First-principles data

When Ni2Ga3 (P-3m1) ((10-11) top surface, current along [-12-10], single crystal with fully diffuse surfaces) is calculated with r2SCAN + a Boltzmann size-effect model (remark: not checked against measurements; its bulk resistivity comes from a calculation that missed its lab check), the square-wire resistivity at 295 K (5 nm wide) is 28.3 μΩ cm, the square-wire resistivity at 295 K (10 nm wide) is 17.2 μΩ cm and the square-wire resistivity at 295 K (20 nm wide) is 11.4 μΩ cm.
We ran r2SCAN + a Boltzmann size-effect model on LiCu2Ge (Fm-3m) ((110) top surface, current along [1-10], single crystal with fully diffuse surfaces) (remark: not checked against measurements; its bulk resistivity comes from a calculation that missed its lab check) and found that its square-wire resistivity at 295 K (5 nm wide) is 26.3 μΩ cm, its square-wire resistivity at 295 K (10 nm wide) is 16.6 μΩ cm and its square-wire resistivity at 295 K (20 nm wide) is 11.6 μΩ cm.
We ran r2SCAN + a Boltzmann size-effect model on FeB-type HfSi (Pnma) ((101) top surface, current in that plane and perpendicular to [010], single crystal with fully diffuse surfaces) (remark: not checked against measurements; its bulk resistivity comes from a calculation that missed its lab check) and found that its square-wire resistivity at 295 K (5 nm wide) is 85.7 μΩ cm, its square-wire resistivity at 295 K (10 nm wide) is 52.2 μΩ cm and its square-wire resistivity at 295 K (20 nm wide) is 34.9 μΩ cm.
We ran r2SCAN + a Boltzmann size-effect model on C14 ScOs2 ((10-10) top surface, current in that plane and perpendicular to [-12-10], single crystal with fully diffuse surfaces) (remark: not checked against measurements; its bulk resistivity comes from a calculation that missed its lab check; the mean free path is too short for Boltzmann transport to be reliable) and found that its square-wire resistivity at 295 K (5 nm wide) is 42.3 μΩ cm, its square-wire resistivity at 295 K (10 nm wide) is 39.3 μΩ cm and its square-wire resistivity at 295 K (20 nm wide) is 37.9 μΩ cm.
We ran RPBE + a Boltzmann size-effect model on L12 NbRh3 (averaged over orientations, single crystal with fully diffuse surfaces) (remark: not checked against measurements; its bulk resistivity comes from a calculation that missed its lab check) and found that its square-wire resistivity at 295 K (5 nm wide) is 28.6 μΩ cm, its square-wire resistivity at 295 K (10 nm wide) is 19.2 μΩ cm, its square-wire resistivity at 295 K (20 nm wide) is 14.3 μΩ cm and its square-wire resistivity at 295 K (50 nm wide) is 11.4 μΩ cm.
We ran r2SCAN + a Boltzmann size-effect model on tetragonal CuAuSn (I4/mmm, #139) ((100) top surface, current along [010], single crystal with fully diffuse surfaces) (remark: not checked against measurements; its bulk resistivity comes from a calculation that missed its lab check) and found that its square-wire resistivity at 295 K (5 nm wide) is 28.4 μΩ cm, its square-wire resistivity at 295 K (10 nm wide) is 18.5 μΩ cm and its square-wire resistivity at 295 K (20 nm wide) is 13.5 μΩ cm.
When CaCu5-type SrCu5 ((10-11) top surface, current in that plane and perpendicular to [-12-10], single crystal with fully diffuse surfaces) is calculated with r2SCAN + a Boltzmann size-effect model (remark: not checked against measurements; its bulk resistivity comes from a calculation that missed its lab check), the square-wire resistivity at 295 K (5 nm wide) is 38.5 μΩ cm, the square-wire resistivity at 295 K (10 nm wide) is 24.4 μΩ cm and the square-wire resistivity at 295 K (20 nm wide) is 17.3 μΩ cm.
When Mg2Cu (Fddd) ((010) top surface, current in that plane and perpendicular to [100], single crystal with fully diffuse surfaces, with a the shortest axis and c the longest) is calculated with r2SCAN + a Boltzmann size-effect model (remark: not checked against measurements; its bulk resistivity comes from a calculation that missed its lab check), the square-wire resistivity at 295 K (5 nm wide) is 47.5 μΩ cm, the square-wire resistivity at 295 K (10 nm wide) is 27.3 μΩ cm and the square-wire resistivity at 295 K (20 nm wide) is 17.1 μΩ cm.